cyclo[CH(O)CHCHCHCHCH](ads) on Mo(111) was studied in r²SCAN+rVV10//rev-vdW-DF2 (remark: the same calculation in rev-vdW-DF2 missed its lab check), where its formation energy (gas-phase references: H2O, CH4, H2) equals 4.77 eV.
Within rev-vdW-DF2, Ru(cyclo[CH2CHCHCHCHCH])(cymene) adsorbed on Ru(10-15) (cymene: p-cymene) (remark: this method missed its lab check) is found to have a formation energy referenced to solid Ru and gas-phase CH4 and H2 of 10.28 eV.
adsorbed MoO(NH3)Cl2 on β-phase Mo2N(001) with a mixed Mo–N termination was studied in rev-vdW-DF2 (remark: this method missed its lab check; some starts fell apart, so it may be short-lived), where its formation energy w.r.t. Mo(s) + HCl(g) + NH3(g) + H2O(g) + H2(g) equals -5.18 eV.
a-InGaZnO4 with interstitial O (at a site where it rests at charge 0 as a peroxide ion, with O bonded to Ga at 1.96 Å, Zn at 2.07 Å, In at 2.38 Å, and O bonded to Ga at 2.05 Å, Ga at 2.12 Å, In at 2.38 Å, Fermi level at the conduction band minimum, against ½O2) was studied in r²SCAN (remark: a learned potential made the glass; not checked against measurements, and a related check on crystals missed; one site in one model), where its formation energy in charge state 0 equals 0.54 eV.
B adatom on the Ir(211) surface with an initial F areal density of 14.6 nm⁻² (lateral cell area: 1.09 nm²) was studied in rev-vdW-DF2 (remark: this method missed its lab check on clean surfaces; the layer rearranges into a higher form than its reference, and a lower one may exist; an adsorbed state may be short-lived; the layer has a lower arrangement that the search missed), where its formation energy referenced to gas-phase BH3 and H2 equals -0.11 eV and its change in adsorbate binding energy from the clean surface (positive = weakened, negative = strengthened) equals 2.11 eV.
Within RPBE//rev-vdW-DF2, cyclo[CH(O)CHCH2CH2CHCH](ads) on Rh(211) (remark: the same calculation in rev-vdW-DF2 missed its lab check) is found to have a formation energy (gas-phase references: H2O, CH4, H2) of 7.73 eV.
SiF2I adsorbate on Si-terminated RhSi(011) with the MnP structure (lattice axes b < a < c) was studied in optB88-vdW//rev-vdW-DF2 (remark: the same calculation in rev-vdW-DF2 missed its lab check; some starts fell apart, so it may be short-lived), where its energy of formation from HF(g), SiH4(g), HI(g) and H2(g) equals -4.68 eV.
NH on the mixed cobalt/silicon-terminated CoSi2 (110) surface was studied in r²SCAN+rVV10//rev-vdW-DF2 (remark: the same calculation in rev-vdW-DF2 missed its lab check), where its formation energy referenced to gas-phase NH3 and H2 equals -0.73 eV.